Calculated properties

SnZnSeTe (space group P2_1/m) | rev-vdW-DF2 | average distance from the Zn site to its 3 nearest neighbors: 2.541 angstrom
Ag2ZnSiSTe3 (space group Cm) | r2SCAN | average distance from the Zn site to its 3 nearest neighbors: 2.587 angstrom